Simulation summary

Compound & System & Functional & Remark & Result \\
\hline
a-Si$_3$N$_4$ with 4.3 NH$_2$/nm² and 4.3 NH/nm² & reaction [C5H7O2]* + Hf(MeCp)2Me(OMe) → Me* + [C5H7O2]Hf(MeCp)2(OMe) (Hf(MeCp)2Me(OMe) = methoxo(methyl)bis(methylcyclopentadienyl)hafnium) at a full inhibitor layer of acetylacetone (enol) (bound by Hacac + NH2* → C5H7O2* + NH3; 3.4 per nm²), less one molecule per cell,, 1.16 nm² cell, gas at 10 Pa & transition-state theory on optB88-vdW//r²SCAN+rVV10 & not checked against measurements; a higher saddle may lie on the way; an unconfirmed saddle; its edge-sharing tetrahedra may be unusually reactive; one patch of a glass that a learned potential made; the slab has a lower form; with estimated vibrations & log10 of the net turnover frequency in s⁻¹ at 150 °C, neglecting competing reactions -32.3; log10 of the net turnover frequency in s⁻¹ at 250 °C, neglecting competing reactions -27.1; log10 of the net turnover frequency in s⁻¹ at 350 °C, neglecting competing reactions -23.6 \\
clean (0001) facet of Ru & reaction [C2H2N3]H* + Ru(EtCp)2 → [C2H2N3]Ru(EtCp)* + EtCpH (Ru(EtCp)2 = bis(ethylcyclopentadienyl)ruthenium) at a full inhibitor layer of 1,2,4-triazole (bound by triazole → C2H3N3*; 3.8 per nm²), 1.57 nm² cell, gas at 10 Pa & transition-state theory on r²SCAN+rVV10 & not checked against measurements; the product can fall back, so it assumes a further step that takes 1 s; with estimated vibrations & log10 of the net turnover frequency in s⁻¹ at 150 °C, neglecting competing reactions -31.7; log10 of the net turnover frequency in s⁻¹ at 250 °C, neglecting competing reactions -28.0; log10 of the net turnover frequency in s⁻¹ at 350 °C, neglecting competing reactions -23.5 \\
methylated a-SiO$_2$ slab modeling SiOCH, bearing 2.8 Si-CH$_3$ groups and 1.4 OH groups per nm² & reaction GeH4 → GeH3* + H* (with the H going to the surface's O, opening one of the surface's Si-O bonds), 1.45 nm² cell, gas at 10 Pa & transition-state theory on r²SCAN+rVV10 & this method missed its lab check on sticking probabilities; a lower path may exist; one patch of a glass that a learned potential made; the slab may have a lower form; with estimated vibrations & log10 of the net turnover frequency in s⁻¹ at 150 °C, neglecting competing reactions -29.7; log10 of the net turnover frequency in s⁻¹ at 250 °C, neglecting competing reactions -23.7; log10 of the net turnover frequency in s⁻¹ at 350 °C, neglecting competing reactions -19.6; log10 of the net turnover frequency in s⁻¹ at 450 °C, neglecting competing reactions -16.7 \\
clean (110) facet of W & reaction Hf(NMe2)4 → C8H23HfN4* + H* (by C-H scission; Hf(NMe2)4 = tetrakis(dimethylamido)hafnium) at a full inhibitor layer of CF3COOH (bound by CF3COOH → C2OF3* + O* + ½ H2; 3.4 per nm²), less one molecule per cell,, 1.48 nm² cell, gas at 10 Pa & transition-state theory on optB88-vdW//r²SCAN+rVV10 & not checked against measurements; a product has no bond to the surface, and might desorb; assumes that the H is carried off; the adsorbed precursor is ionized, so this holds only at about one per cell; with estimated vibrations & log10 of the net turnover frequency in s⁻¹ at 150 °C, neglecting competing reactions 4.1; log10 of the net turnover frequency in s⁻¹ at 250 °C, neglecting competing reactions 4.1; log10 of the net turnover frequency in s⁻¹ at 350 °C, neglecting competing reactions 4.0 \\
bare TiN(100) slab & reaction [C6H6N]* + MoOCl4 → Cl* + [C6H6N]MoOCl3 at a full inhibitor layer of aniline (bound by aniline → C6H6N* + ½ H2; 4.5 per nm²), 1.78 nm² cell, gas at 10 Pa & transition-state theory on rev-vdW-DF2//r²SCAN+rVV10 & not checked against measurements; an unconfirmed saddle; its electronic state is in doubt; other bonds change too; the adsorbed precursor is ionized, so this holds only at about one per cell; with estimated vibrations & log10 of the net turnover frequency in s⁻¹ at 250 °C, neglecting competing reactions -3.2; log10 of the net turnover frequency in s⁻¹ at 400 °C, neglecting competing reactions -2.9; log10 of the net turnover frequency in s⁻¹ at 550 °C, neglecting competing reactions -2.7 \\